Formula, Space group, Case, Method, Result
NiGaF₆, "R-3, rhombohedral", -, optB88-vdW, mean density of states in a window of roughly ±0.4 eV centred on E_F 0.329 states/eV per atom; near-E_F spin polarization 93.72 %; largest single-site spin moment (m_max) 0.803 μ_B
Ta₃TiV₆W₂, "R3m, rhombohedral", -, HSE06, mean density of states in a window of roughly ±0.4 eV centred on E_F 0.849 states/eV per atom; alloy formation enthalpy from the R-3m parent compounds Ta₂V₃W and Ti₂V₃W 3.068 meV per atom
Mg₃Cu₈In, "P3m1, trigonal", -, PBEsol, mean density of states in a window of roughly ±0.4 eV centred on E_F 0.361 states/eV per atom
Fe₂Si₃, "P-3m1, trigonal", "ruthenium on the iron site, 1/18 substitution", TM, mean density of states in a window of roughly ±0.4 eV centred on E_F 0.613 states/eV per atom
AuAg₁₂Sn₃, "Amm2, orthorhombic", -, r2SCAN, mean density of states in a window of roughly ±0.4 eV centred on E_F 0.276 states/eV per atom
D022 TaAl₃, "I4/mmm, tetragonal", "iridium on the tantalum site, 1/9 substitution", LDA, mean density of states in a window of roughly ±0.4 eV centred on E_F 0.239 states/eV per atom
Ti₂GaN, "P6₃/mmc, hexagonal", "cobalt on the gallium site, 1/8 substitution", PBEsol, mean density of states in a window of roughly ±0.4 eV centred on E_F 0.461 states/eV per atom
HfZrSnN, "P-6m2, hexagonal", "neutral zirconium-on-hafnium antisite, simulation box of 32 atoms", r2SCAN, mean density of states in a window of roughly ±0.4 eV centred on E_F 0.423 states/eV per atom
Pt5Se6Te4, P-1, "neutral Pt vacancy (next to 6 Te), 30-atom cell", HSE06, mean density of states in a window of roughly ±0.4 eV centred on E_F 0.260 states/eV per atom
Sr₂ZrAlO₆, "I4/mmm, tetragonal", "sulfur on the oxygen site, 1/18 substitution", TASK, mean density of states in a window of roughly ±0.4 eV centred on E_F 0.478 states/eV per atom
Mg₅Ta₃N₈, "R-3m, rhombohedral", "neutral tantalum vacancy, simulation box of 32 atoms", BEEF-vdW, mean density of states in a window of roughly ±0.4 eV centred on E_F 0.306 states/eV per atom
Pt2CuAl, P4/mmm, "Li substituting for Pt, 1 in 16", HSE06, mean density of states in a window of roughly ±0.4 eV centred on E_F 0.175 states/eV per atom